First-principles data

We ran DFT-PBE on CdZnSeTe (11-20) [R3m] (6.6 Å thick layer) and found that its mean NN distance is 2.534 Å, its height difference between the highest and lowest nuclei in the film is 4.711 Å and its shortest nearest-neighbor distance is 2.407 Å.